First-principles data

When a cubic Fe(111)/InSe(0001) (P63/mmc) stack is calculated with r2SCAN+rVV10 (remark: this method failed a lab check: work of separation), the work of separation is 1.15 J/m².
When crystalline TiN on amorphous HfSiO4 with 2 O/nm² between them is calculated with r2SCAN meta-GGA (remark: a learned potential made the glass; this method failed its lab check), the effective work function is 4.676 eV.
We ran r2SCAN with HSE06 band edges on HfB2 on GaAs(001) (remark: this method failed a lab check: a barrier's change between two contacts on one III–V crystal; this method failed a lab check: a barrier's change between two nitrides or other such compounds on Si or Ge) and found that its electron barrier is 0.32 eV and its hole barrier is 0.90 eV.
We ran r2SCAN with HSE06 band edges on a Nb5Si3/Si(111) stack, with interfacial Ba (remark: this method failed its lab check) and found that its electron barrier is 0.20 eV and its hole barrier is 0.92 eV.
When rhombohedral InGaZnO4(11-20) covered by monoclinic NbAs2(20-1) is calculated with r2SCAN+rVV10 with HSE06 band edges (remark: this method failed a lab check: a barrier's change between two metals on one substrate), the electron barrier is 0.18 eV and the hole barrier is 2.81 eV.
We ran r2SCAN meta-GGA on B in place of Si at the interface of ZrSi2(010) on Si(001) (1.69×10¹⁴ per cm²) (remark: the contact is strongly strained; the reference site may not be converged; a lone dopant may differ; an idealized interface; this method failed its lab check) and found that its segregation energy (from the interior of Si) is -0.66 eV, its segregation energy (from the interior of ZrSi2) is -0.68 eV and its partition energy (inside ZrSi2 less inside Si) is 0.02 eV.
When N_As or N_P at the In0.5Ga0.5As/InP(001) interface (areal density 1.43 × 10¹⁴ cm⁻²) is calculated with r2SCAN meta-GGA, the energy relative to the main interface site (in place of P, in the interior of InP) is 0.01 eV, the energy relative to the main interface site (in place of P, in the sixth atomic layer of InP) is 0.01 eV, the energy relative to the main interface site (in place of P, in the fourth atomic layer of InP) is 0.00 eV, the energy relative to the main interface site (in place of P, in the second atomic layer of InP) is 0.01 eV, the energy relative to the main interface site (in place of As, in the first atomic layer of In0.5Ga0.5As) is 0.03 eV and the energy relative to the main interface site (in place of As, in the interior of In0.5Ga0.5As) is 0.11 eV.
When LaAl0.75Sc0.25O3/Ba0.5Sr0.5GeO3 on SrTiO3(001) is calculated with a dielectric-dependent hybrid + SOC (remark: this method failed a lab check: barrier for electrons), the electron barrier from the first layer into the second is -4.668 eV.
When Bi in place of Si at the interface of Ti5Si3(10-11) on Si(001) (0.56×10¹⁴ per cm²) is calculated with r2SCAN meta-GGA (remark: another sort of site lies lower; an idealized interface; this method failed its lab check), the shift of the electron barrier (doped less clean) is 0.03 eV.
We ran r2SCAN with HSE06 band edges on an Y2C/diamond(110) stack (remark: this method failed its lab check) and found that its electron barrier is 4.04 eV and its hole barrier is 1.25 eV.
We ran r2SCAN+rVV10 on double-layer VCl2 (remark: this method failed a lab check: normal stiffness) and found that its normal stiffness is 45.9 GPa/nm.
We ran r2SCAN+rVV10 with HSE06 band edges on Fm-3m LiH(100) on P63/mmc Al5C3N(0001) and found that its valence offset (film less substrate) is -1.16 eV and its conduction offset (film less substrate) is 0.50 eV.
We ran r2SCAN with HSE06 band edges on a NbB/GaAs(001) stack (remark: this method failed its lab check) and found that its electron barrier is 0.70 eV and its hole barrier is 0.53 eV.
When a trigonal Li2ZrF6(10-10)/tetragonal Ca4As2O(103) heterostructure is calculated with r2SCAN+rVV10 with HSE06 band edges, the valence offset (film less substrate) is -6.74 eV and the conduction offset (film less substrate) is 0.38 eV.
We ran HSE06 + SOC on the interface of Ga0.75In0.25As with Al0.9375In0.0625As on a (001) InP substrate and found that its electron barrier from the first layer into the second is 0.594 eV, its hole barrier from the first layer into the second is 0.457 eV, its calculated first layer's gap is 0.609 eV and its calculated second layer's gap is 1.660 eV.
We ran r2SCAN+rVV10 on a cubic ScAl3(111)/monoclinic HfZrO4(102) [ferroelectric hafnia (210)] stack and found that its shortest distance across is 1.88 Å and its interface dipole is 0.94 eV.